Crystal & Symmetry & Functional & Result \\
\hline
Rh2RuYB & P4/mmm & r2SCAN & resistivity times mean free path along worst axis 14.7 ×10⁻¹⁶ Ω m² \\
GaSc4AsSe2 & P2/m & r2SCAN & resistivity times mean free path along worst axis 42.3 ×10⁻¹⁶ Ω m² \\
AlFe8Nb3 & R3m & r2SCAN & resistivity times mean free path along worst axis 21.5 ×10⁻¹⁶ Ω m²; spin polarisation of current -15 % \\
TiTaNb & Fmm2 & r2SCAN & resistivity times mean free path along worst axis 9.89 ×10⁻¹⁶ Ω m² \\